Q: What does PBE0-D3(BJ) give for the gas-phase reaction Mo(OiPr)6 + NH3 → Mo(NH2)(OiPr)5 + iPrOH?
A: The magnitude of the imaginary frequency at the transition state is 689 1/cm, the TS N-H bond distance (cleaving bond) is 1.318 Å, the TS Mo-O bond distance (cleaving bond) is 2.332 Å, the d(O-H) of the forming bond in the transition state is 1.126 Å and the d(Mo-N) of the forming bond in the transition state is 2.187 Å.

Task: estimate the PBEsol on r2SCAN+rVV10 geometries result for a free-standing (001) film of 6 cation layers cut from polar orthorhombic (Pca21) ZrO2 (polar axis c, 1×2 cell, with 2 × (OH⁻ added on the positive face and H⁺ added on the negative face) per 53 Å² cell) (remark: not checked against measurements; sensitive to the arrangement of H).
Answer: E_vac at the face with positive polarisation charge referenced to E_vac at the face with negative polarisation charge 0.88 eV

Task: estimate the rev-vdW-DF2 result for an adlayer of Cp on Si-terminated tetragonal WSi2(112) (A = 1.66 nm²).
Answer: work function at a coverage of 0.6 per nm² 4.36 eV, layer-averaged Bader charge of the adsorbates at a surface density of 0.6 nm⁻² -1.58 e, work function at a coverage of 1.2 per nm² 4.14 eV, layer-averaged Bader charge of the adsorbates at a surface density of 1.2 nm⁻² -1.62 e, work function at a coverage of 1.8 per nm² 4.16 eV and layer-averaged Bader charge of the adsorbates at a surface density of 1.8 nm⁻² -1.63 e

Task: estimate the ωB97M-V/SMD//B3LYP-D4 with no outer waters and a literature proton hydration energy result for the aqueous half-reaction [MoF3(OH)(H2O)2] + e⁻ ⇌ [MoF3(OH)(H2O)2]⁻ (remark: this method missed its lab check; the method's mean absolute error on like measurements is 0.49 V).
Answer: standard redox potential (vs. SHE) -0.48 V

Q: What does r2SCAN-D4//PBE0-D3(BJ) give for the gas-phase reaction Se(OEt)2 → Se(OH)(OEt) + C2H4 (remark: not checked against measurements)?
A: The ΔH‡ (298 K), one step is 211.8 kJ/mol.

Q: What does PBEsol give for polar orthorhombic (Pca21) HfO2 with Lu on 3.12% of the cation sites and Nb on 3.12% of the cation sites (stress-free, one quasi-random Hf30LuNbO64 cell, single domain, axis 1 the long one and 3 along the polarization as counted from fluorite) (remark: not checked against measurements)?
A: The piezoelectric modulus e33 is -1.33 C m⁻², the piezoelectric modulus e31 is -1.63 C m⁻², the piezoelectric modulus e32 is -1.43 C m⁻², the piezoelectric modulus e15 is -0.24 C m⁻² and the piezoelectric modulus e24 is 0.70 C m⁻².

Q: What does r2SCAN+rVV10 give for lone copper adatom on suspended monolayer 1H-MoSe2 with a molybdenum monovacancy (at its final position after adsorption) (remark: this method missed its lab check)?
A: The distance of the atom from the monolayer mid-plane is 0.23 Å.

Task: estimate the PBEsol ΔSCF on r2SCAN+rVV10 geometries result for a C atom (in a molecule with no bond to the surface; bonded to 3 H and Hf) of intact adsorbed Hf(MeCp)2Me(OMe) on amorphous SiO2 with 4.1 OH per nm² (coverage 0.69 per nm²) (remark: its lab check passed, but had no case like this; one small patch, and a learned potential made the glass; the surface is metastable, as it has a lower form).
Answer: C 1s XPS peak position on a binding-energy scale zeroed at the adsorbate-free surface's vacuum level and calibrated with one measured line 288.65 eV

Q: What does DD-PBE0 give for Cl-doped amorphous In-Zn-O (one Cl_O, In:Zn = 2:1) (site: O, original coordination: 4 In (2.07, 2.15, 2.23, 2.52 Å)) (remark: a learned potential made the glass; not checked against measurements; one site in one model; the ion has left its site, so it's more like an interstitial near a neutral vacancy; includes a lasting rearrangement of the glass)?
A: The trap depth E_c − E_t (+1/-1) is -0.68 eV.

Task: estimate the ωB97M-V//ωB97X-D3(BJ) result for gaseous Rh(C2H5)Cl2 (remark: a ground state's spin is unsure).
Answer: 2S + 1 of the lowest-energy spin state 1

Q: What does PBEsol give for lanthanum–silicon co-doped tetragonal ZrO2 (P42/nmc), on 6.25% and 3.12% of cation sites respectively, with 1.56% of O sites vacant as compensation (fully relaxed Zr29La2SiO63 supercell, one special quasi-random structure) (remark: not checked against measurements)?
A: The smallest pseudocubic lattice constant is 5.107 Å, the length of the middle pseudocubic axis is 5.107 Å and the largest pseudocubic lattice parameter is 5.174 Å.

Q: What does TASK on r2SCAN geometries give for GaN (P63mc) at a doping level of 2.7×10²¹ cm⁻³ (6.25% substitution of Ga by Mg) (periodically doped with neutral impurities, r2SCAN cell parameters from before doping, excluding SOC) (remark: not checked against measurements; the mass is rough, as the band is strongly mixed)?
A: The v_doped/v_undoped (band velocity at the Fermi surface, supercell folding corrected) is 0.80.